Compound & Case & Method & Remark & Result \\
\hline
SiO2 on Si0.5Ge0.5(001) biaxially strained to the Si lattice constant & O atom (bonded to 2 Si at 1.65 Å with an angle of 127°; 2.5 Å from the defect's centre; 1.4 Å into the Si0.5Ge0.5 from the interface) at interstitial H (charge 0; spin moment 1 μB; 0.6 Å into the amorphous SiO2 from the interface) in a stack & PBEsol ΔSCF on HSE06 geometries & atoms' shifts narrowly missed their lab check; one small model of the interface; the alloy is an ordered stand-in; includes a wider rearrangement of the stack; includes this model's interface dipole & initial-state part of the O 1s shift (relative to the mean line inside the amorphous SiO2 without the defect) 0.17 eV; final-state (screening) part of the O 1s shift (relative to the mean line inside the amorphous SiO2 without the defect) -1.48 eV \\
fluorinated m-HfO2(-111) at a coverage of 18.3 F atoms nm⁻² & O atom (bonded to O) of intact adsorbed O3, adsorbed at an areal density of 0.76/nm² & r²SCAN ΔSCF on r²SCAN+rVV10 geometries & its lab check passed, but had no case like this; the surface is metastable, as it has a lower form & initial-state part of the O 1s shift (relative to the substrate's own line) 2.86 eV \\
hydroxylated hexagonal La2O3(0001), with 10.0 OH per nm² & surface O atom (bonded to 2 La, and to Ta of the adsorbate; level with the adsorbate-free surface's top heavy atom) beside the adsorbed product of the step O-H* + O-Ta(NMe2)4* → (O)2Ta(NMe2)3* + HNMe2 (earlier: Ta(NMe2)5 binds at O-H and loses NMe2 as HNMe2), coverage 0.83 per nm² & r²SCAN ΔSCF on r²SCAN+rVV10 geometries & its lab check passed, but had no case like this; one of several forms of this termination; the surface is metastable, as it has a lower form; the substrate's O line converged slowly; the product may have lower forms & initial-state part of the O 1s shift (relative to the substrate's own line) 0.46 eV \\